With GW (G0W0 from HSE06), we obtain for barium zinc selenide (Ba3ZnSe4) in R-3c, #167 (+1.6% uniaxial strain along [0001]) an onset of strong absorption (10 per μm) of 3.892 eV, a reflectance at 589 nm of 15.26 %, a refractive index at 589 nm of 2.282, an extinction coefficient at 589 nm of 0.000, a refractive index at 193 nm of 2.788 and an extinction coefficient at 193 nm of 1.547.